DFT results

Fe7Ir (I4/mmm, #139), (1 0 0) slab, 8.0 Å film
functional: r2SCAN
remark: doubtful
spin polarisation in the vicinity of the Fermi level: -70.60 %

Cu3O2F2 (P21/c)
functional: PBEsol
spin polarisation in the vicinity of the Fermi level: 0.08 %

EuMg2Sb2 (P-3m1, #164), lanthanum replacing europium (La_Eu), 1 in 6
functional: PBEsol
spin polarisation in the vicinity of the Fermi level: 87.43 %
total magnetization of the cell: 35.33 μB
maximum spin magnetic moment on a single atom: 6.844 μB

Ti2WMn3 (P4/mmm, #123)
functional: r2SCAN
spin polarisation in the vicinity of the Fermi level: -44.59 %
maximum spin magnetic moment on a single atom: 1.496 μB

FeCoNi4 (Pmm2, #25), (1 1 0) slab, 4.0 Å film
functional: HSE06
remark: doubtful
spin polarisation in the vicinity of the Fermi level: -1.13 %

NiAg2Al5 (R3m, #160), (11-20) slab, 4.3 Å film
functional: HSE12
spin polarisation in the vicinity of the Fermi level: 2.06 %
maximum spin magnetic moment on a single atom: 0.914 μB

FePdP (P4/nmm, #129), antimony replacing phosphorus (Sb_P), 1 in 8
functional: r2SCAN
spin polarisation in the vicinity of the Fermi level: -53.38 %
total magnetization of the cell: 7.514 μB
maximum spin magnetic moment on a single atom: 1.591 μB

ZrVTe4 (P2/m, #10)
functional: LDA
spin polarisation in the vicinity of the Fermi level: 63.96 %
maximum spin magnetic moment on a single atom: 1.291 μB

cubic perovskite SrFeO3 (Pm-3m), Nb substituting for Sr, 1 in 8
functional: r2SCAN
remark: doubtful
spin polarisation in the vicinity of the Fermi level: 6.90 %

ZrCuSiP (P4/nmm), Fe substituting for Cu, 1 in 8
functional: WC
spin polarisation in the vicinity of the Fermi level: -29.37 %
total magnetization of the cell: 1.921 μB
maximum spin magnetic moment on a single atom: 1.848 μB

CrCo5 (Cm, #8), (0 1 0) slab, 6.2 Å film
functional: vdW-DF2
remark: doubtful: the cells may be in different spin or electronic states, so their differences needn't come from the stated change
spin polarisation in the vicinity of the Fermi level: -31.10 %
maximum spin magnetic moment on a single atom: 1.631 μB

Fe2Pd6Cu (Fmmm), (100) surface, 5.8 Å film
functional: PBEsol
remark: doubtful
spin polarisation in the vicinity of the Fermi level: -48.54 %

TiCo6Al5 (Cmmm, #65), neutral aluminum on the cobalt site (Al_Co) (next to 7 Al and 1 Ti), 36-atom cell
functional: HSE06
spin polarisation in the vicinity of the Fermi level: 11.62 %
total magnetization of the cell: 10.42 μB
maximum spin magnetic moment on a single atom: 1.140 μB

CaFe4Sb12 (Im-3), Si substituting for Sb, 1 in 24
functional: r2SCAN
remark: doubtful: the cells may be in different spin or electronic states, so their differences needn't come from the stated change
spin polarisation in the vicinity of the Fermi level: -42.40 %
total magnetization of the cell: 4.44 μB
maximum spin magnetic moment on a single atom: 1.389 μB

MnCo2Si (P4/mmm), neutral Mn vacancy, 32-atom cell
functional: r2SCAN+rVV10
remark: doubtful: the average over energy may be far from the value at the Fermi level itself, and can even change the other way
spin polarisation in the vicinity of the Fermi level: 42.24 %

Au5Ag2Zn5 (C2/m, #12), cobalt replacing gold (Co_Au) (next to 4 Ag, 2 Au and 6 Zn), 1 in 15
functional: HSE06
spin polarisation in the vicinity of the Fermi level: -0.66 %
total magnetization of the cell: 1.888 μB
maximum spin magnetic moment on a single atom: 2.021 μB

alpha-diplatinum silicide, manganese replacing silicon (Mn_Si), 1 in 8
functional: r2SCAN-L
spin polarisation in the vicinity of the Fermi level: -0.20 %
total magnetization of the cell: 4.655 μB
maximum spin magnetic moment on a single atom: 3.858 μB

RhNiCu4 (P4/mmm, #123), (1 1 0) slab, 3.6 Å film
functional: PBEsol
spin polarisation in the vicinity of the Fermi level: -45.32 %
maximum spin magnetic moment on a single atom: 0.520 μB

Ti2Nb2In, (010) film, about 11 Å thick (on the ordered crystal's own axes), with Ga for the outermost In
functional: HSE06
spin polarisation in the vicinity of the Fermi level: 10.32 %
maximum spin magnetic moment on a single atom: 1.351 μB

barium ruthenium trioxide (BaRuO3) (P63mc, #186), iron replacing ruthenium (Fe_Ru), 16.7% Fe
functional: PBEsol
spin polarisation in the vicinity of the Fermi level: -4.96 %
total magnetization of the cell: 0.972 μB
maximum spin magnetic moment on a single atom: 1.501 μB

YFe2BSi (I4mm, #107), (1 0 0) slab, 3.7 Å film
functional: r2SCAN
remark: doubtful
spin polarisation in the vicinity of the Fermi level: -7.44 %

VHf2S6 (P-31m, #162)
functional: r2SCAN+rVV10
spin polarisation in the vicinity of the Fermi level: 82.34 %
maximum spin magnetic moment on a single atom: 1.197 μB

MnAu2Ag (I-4m2), (100) surface, 6.0 Å film
functional: LDA
remark: doubtful
spin polarisation in the vicinity of the Fermi level: -34.69 %

Zr2TiZn3, film, in (101) orientation,, about 12 Å thick ({310} on the underlying cubic axes), with Mg for the outermost Zn
functional: PBEsol
spin polarisation in the vicinity of the Fermi level: -12.82 %
maximum spin magnetic moment on a single atom: 0.426 μB

La3TiAlS7 (P63, #173), bromine replacing sulfur (Br_S) (site 3 of 3), 1 in 14
functional: OFR2
remark: doubtful
spin polarisation in the vicinity of the Fermi level: 34.08 %

VAu3 (Pm-3m)
functional: PBEsol
spin polarisation in the vicinity of the Fermi level: 53.56 %
maximum spin magnetic moment on a single atom: 2.633 μB

CrAl12, (001) film, about 8 Å thick
functional: r2SCAN
spin polarisation in the vicinity of the Fermi level: 13.13 %
maximum spin magnetic moment on a single atom: 2.374 μB

Fe3GaAl2 (P4/mmm, #123)
functional: PBEsol
remark: doubtful: the average over energy may be far from the value at the Fermi level itself, and can even change the other way
spin polarisation in the vicinity of the Fermi level: -58.76 %

iron tetranitride (FeN4) (P-1, #2), arsenic replacing nitrogen (As_N) (3-fold site), 1 in 28
functional: r2SCAN
remark: doubtful: two programs disagree under PBEsol
spin polarisation in the vicinity of the Fermi level: 7.42 %
total magnetization of the cell: 0.174 μB

GdP (Fm-3m), (001) surface, 11.3 Å film
functional: r2SCAN
remark: doubtful
spin polarisation in the vicinity of the Fermi level: 82.43 %

ZrTi2V2N5 (R-3m, #166), fluorine replacing nitrogen (F_N) (next to 6 V), 1 in 20
functional: r2SCAN
remark: doubtful
spin polarisation in the vicinity of the Fermi level: 11.55 %
total magnetization of the cell: 1.401 μB
maximum spin magnetic moment on a single atom: 1.530 μB

YFe2GeP (I4mm, #107), neutral iron on the phosphorus site (Fe_P), 25-atom cell
functional: LAK
spin polarisation in the vicinity of the Fermi level: -41.34 %
total magnetization of the cell: 25.43 μB
maximum spin magnetic moment on a single atom: 2.584 μB